DFT results

O_i near SiO₂ on polar-face 4H-SiC (model 3), 0.7 Å into the amorphous SiO2 from interface 1, the Si face, (0001), of 4H-SiC against SiO2, bonded to 1 C + 1 Si at charge +2, bonded to 2 Si at charge -2 / r2SCAN meta-GGA (remark: one site in one model; the same calculation in HSE06 missed its lab check) / position of the +2/0 charge transition level relative to the valence-band maximum of 4H-SiC: 0.03 eV